DFT results

Calculations on tetragonal Cl₇Cs₃Pd in P4/mbm with r²SCAN + spin-orbit coupling yield a valence spin splitting of 0.00 meV, a valence spin splitting coefficient α of 0.00 eV Å, a conduction spin splitting of 0.00 meV and a conduction spin splitting coefficient α of 0.00 eV Å.

With r2SCAN meta-GGA, we obtain for orthorhombic IrMoPtV in Pmmm (remark: metallic, and in good metals electrons carry most of the heat) a bulk over shear modulus of 1.76, a longitudinal sound speed of 5.84 km/s, a transverse sound speed of 3.32 km/s, a mean sound speed of 3.69 km/s, a Debye temperature of 452 K and a minimum lattice thermal conductivity of 1.2 W/(m K).

With r2SCAN meta-GGA, we obtain for the 237Np Mössbauer spectrum of tetragonal Ir₂NpSi₂ in P4/nmm an isomer shift against NpAl2 (Np) of 13 mm/s.

With r2SCAN meta-GGA, we obtain for tetragonal Ag₂Au₂Sb in P4/mbm a permittivity at 633 nm (ε1) of -18 and a permittivity at 633 nm (ε2) of 18.

Calculations on monoclinic calcium hexaborate in P2₁/c with r2SCAN meta-GGA yield an elastic constant (C46) of 21.0 GPa.

Calculations on orthorhombic Au₃Sr₃Zn₈ in Immm with r2SCAN meta-GGA yield an absorption of a small sphere in water (400 to 700 nm) of 20 μm²/μm³ and an absorption of a small sphere in water (700 to 1350 nm) of 4.2 μm²/μm³.

With r2SCAN meta-GGA, we obtain for monoclinic KSeTl in P2₁/m a r2SCAN gap without the coupling of 1.74 eV.

With r2SCAN meta-GGA, we obtain for cubic Ag₄BaF₁₂ in Im-3m a states at the Fermi level per eV per atom of its element (Ag 4d) of 0.75, a states at the Fermi level per eV per atom of its element (Ba 5d) of 0.006 and a states at the Fermi level per eV per atom of its element (F 2p) of 0.20.